wurtzite OZn, C-on-Zn substitution (C_Zn) | DD-RSH-CAM (remark: a further charge may be stable) | highest thermodynamically stable charge state 2 e | lowest stable defect charge state 0.00 e
MgO (space group Fm-3m), Br-on-O substitution (Br_O) | HSE06 hybrid DFT (remark: a further charge may be stable; this method missed its lab check) | highest thermodynamically stable charge state 1 e | lowest stable defect charge state 0.00 e